{"formula": "a-InGaZnO4 model prepared by cooling at 3 K/ps", "case": "H atom (of a hydroxyl; nearest O at 0.987 and 1.77 Å; its O has Ga at 2.00 Å (which has 5 O), In at 2.17 Å (6 O)) at interstitial H (charge -1; as a hydroxyl; nearest metals Ga at 2.4 Å, In at 2.5 Å, In at 2.8 Å, In at 3.2 Å and Zn at 3.3 Å)", "xc": "HSE06 on r2SCAN geometries", "remark": "such values missed their lab check, which had only other elements; a learned potential made the glass; it may ionize in a larger cell; metals trap two of the electrons, and in HSE06 such forms are almost never as stable as charge +1; includes a lasting rearrangement of the glass", "quadrupole coupling C_Q of ²H [MHz]": 0.225, "field-gradient asymmetry η": 0.11}